Calculated properties

| Crystal | Space group | Theory | States at the Fermi level [per eV per atom] |
|---|---|---|---|
| orthorhombic FeAl5 | Pmma | r²SCAN | 0.31 |
| tetragonal RhAl8 | I4/mmm | r²SCAN | 0.50 |